{"compound": "interstitial-type O defect near the boundary of a SiO2 layer on Si3N4", "system": "on the amorphous SiO2 side of interface 1 at 5.8 Å, 1 O + 1 Si neighbours in the 0 state and 2 Si in the -2 state", "method": "HSE06", "remark": "one site in one model; a metastable level; its depth differs with its charge; this method missed its lab check", "Et − Ev (0/-1), a-Si3N4 [eV]": 1.23, "(0/-1) charge transition level below the CBM of amorphous Si3N4 [eV]": 3.22, "Et − Ev (0/-1), a-SiO2 [eV]": 3.61, "(0/-1) charge transition level below the CBM of amorphous SiO2 [eV]": 3.86}